Computed values

Task: estimate the transition-state theory with Eckart tunneling on r²SCAN-D4//ωB97X-D3(BJ) result for the gas-phase protolysis Cu(acac)2 + HCl → Cu(acac)Cl + Hacac (Hacac: acetylacetone (enol), acac: acetylacetonate) (remark: the same calculation in ωB97M-V missed its lab check on rates).
Answer: log10 of the rate constant in cm³ molecule⁻¹ s⁻¹ (100 °C, high-pressure limit) -17.0, log10 of the rate constant in cm³ molecule⁻¹ s⁻¹ (200 °C, high-pressure limit) -16.1, log10 of the rate constant in cm³ molecule⁻¹ s⁻¹ (300 °C, high-pressure limit) -15.5 and log10 of the rate constant in cm³ molecule⁻¹ s⁻¹ (400 °C, high-pressure limit) -15.1

Task: estimate the rev-vdW-DF2 result for Mo(CO)5 adsorbed on Mo(321).
Answer: shortest bond from adsorbate Mo to surface Mo 2.79 Å, shortest bond from adsorbate C to surface Mo 2.17 Å, shortest bond from adsorbate O to surface Mo 2.12 Å, longest Mo-C bond length within the adsorbate 2.21 Å and longest C-O bond length within the adsorbate 1.42 Å

Q: What does HSE06 on r²SCAN geometries give for an O atom (bonded to 3 In and 1 Ga; 3.55 Å from the defect) at an O vacancy holding one H (charge +1; as H on metal; the missing O was bonded to 3 In and 1 Ga; nearest metals Ga at 1.9 Å, In at 2.2 Å, In at 2.4 Å, In at 2.6 Å and Ga at 3.6 Å) in am-InGaZnO4 (remark: such values missed their lab check; a learned potential made the glass)?
A: The quadrupole coupling C_Q of ¹⁷O is -2.15 MHz.

Task: estimate the r²SCAN + harmonic transition-state theory result for interstitial hydrogen diffusion in W (Im-3m, #229) (quantum tunnelling not included) (remark: this method missed its lab check on activation energies).
Answer: log10 of the diffusivity in m²/s (100 °C) -9.6, log10 of the diffusivity in m²/s (400 °C) -8.3, log10 of the diffusivity in m²/s (800 °C) -7.7, activation energy of diffusion (Arrhenius slope at 400 °C) 0.22 eV and log10 of the diffusion prefactor D0 in m²/s (400 °C) -6.7